First-principles data

Formula; Symmetry; Case; Functional; Bulk modulus B_0 [GPa]; experimental value
InSb; F-43m, #216; on the lattice of GaSb; DFT-LDA; 108; unstrained InSb (F-43m): bulk modulus 46.9 GPa (298 K, adiabatic)